Simulation summary

According to r2SCAN, Ga7 Pt4 Y3 (space group No. 12) has a N(E_F) including spin-orbit coupling of 0.44 per eV per atom.

According to r2SCAN, Ge2 W1 (space group No. 139) has a N(E_F) including spin-orbit coupling of 0.20 per eV per atom.

At the r2SCAN level, Cu8 Sb1 (space group No. 139) shows a N(E_F) including spin-orbit coupling of 0.31 per eV per atom.

At the r2SCAN level, Au7Sn (space group C2/m) shows a N(E_F) including spin-orbit coupling of 0.31 per eV per atom.

According to r2SCAN, Co1 Pt1 Zn2 (space group No. 225) has a N(E_F) including spin-orbit coupling of 0.27 per eV per atom and an E_coh with spin-orbit coupling of 3.49 eV per atom.

At the r2SCAN level, SrIr2In3 (space group Cmcm) shows a N(E_F) including spin-orbit coupling of 0.47 per eV per atom.

At the r2SCAN level, Al2 Au4 Sc3 (space group No. 12) shows a N(E_F) including spin-orbit coupling of 0.47 per eV per atom.

According to r2SCAN+rVV10, La6 Sr1 Te8 (space group No. 225) has a N(E_F) including spin-orbit coupling of 0.35 per eV per atom.

At the r2SCAN level, C3 Hf2 Sc2 (space group No. 12) shows a N(E_F) including spin-orbit coupling of 0.44 per eV per atom and an E_coh with spin-orbit coupling of 6.96 eV per atom.

At the r2SCAN+rVV10 level, Sn5 Te7 (space group No. 12) shows a N(E_F) including spin-orbit coupling of 0.36 per eV per atom.

According to r2SCAN, Ag5 Sb1 (space group No. 38) has a N(E_F) including spin-orbit coupling of 0.28 per eV per atom.

According to r2SCAN, EuMgPb2 (space group P4/mmm) has a N(E_F) including spin-orbit coupling of 0.61 per eV per atom.

At the r2SCAN level, Ga1 Mg2 Sn3 (space group No. 123) shows a N(E_F) including spin-orbit coupling of 0.44 per eV per atom.

At the r2SCAN level, Al3 Ir1 Nb12 (space group No. 47) shows a N(E_F) including spin-orbit coupling of 0.98 per eV per atom and an E_coh with spin-orbit coupling of 6.15 eV per atom.

At the r2SCAN level, LaNb6Sn6 (space group Immm) shows a N(E_F) including spin-orbit coupling of 0.31 per eV per atom.

At the r2SCAN level, Hf2 Rh3 Sn1 (space group No. 164) shows a N(E_F) including spin-orbit coupling of 0.61 per eV per atom.